Calculated properties

With RPBE, we obtain for Hf2Ge (space group I4/mcm) (+2% isotropic strain within the (001) plane) a DOS within ~0.2 eV of EF of 0.388 states/eV per atom.
Calculations on In2Sn (space group Fm-3m) (using the Mg2Sn cell parameters) with optB86b-vdW (remark: doubtful) yield a DOS within ~0.2 eV of EF of 0.200 states/eV per atom.
Calculations on Ir2Cu (space group I4/mcm) with DFT-LDA yield a DOS within ~0.2 eV of EF of 1.496 states/eV per atom.
Calculations on NbWSe2Te2 (space group P3m1) with r²SCAN yield a DOS within ~0.2 eV of EF of 0.515 states/eV per atom.
With DFT-LDA, we obtain for ZrSnSe4 (space group P2/m) a DOS within ~0.2 eV of EF of 0.272 states/eV per atom.
Calculations on HfZrW4 (space group F-43m) with r²SCAN yield a DOS within ~0.2 eV of EF of 0.381 states/eV per atom.
Calculations on MoCrB8 (space group C2/m) (P = 9 GPa) with TPSS yield a DOS within ~0.2 eV of EF of 0.097 states/eV per atom.
With GGA-PBEsol, we obtain for AgCu2Sn (space group F-43m) a DOS within ~0.2 eV of EF of 0.223 states/eV per atom, an average vF of 11.89 10⁵ m/s, a C11 of 104.3 GPa, a C12 of 119.2 GPa and a C44 of 35.31 GPa.
Calculations on In4NSb3 (space group Amm2) with LAK yield a DOS within ~0.2 eV of EF of 0.247 states/eV per atom.
With GGA-PBE, we obtain for Hf3Zr3Al2N2 (space group Amm2) (+1.2% isotropic strain within the (100) plane) a DOS within ~0.2 eV of EF of 0.517 states/eV per atom.
Calculations on HfTiSi2 (space group Cmmm) with GGA-PBEsol yield a DOS within ~0.2 eV of EF of 0.500 states/eV per atom.
Calculations on AgMgAuSn (space group F-43m) (P = 4.5 GPa) with GGA-PBE yield a DOS within ~0.2 eV of EF of 0.291 states/eV per atom and an average vF of 8.780 10⁵ m/s.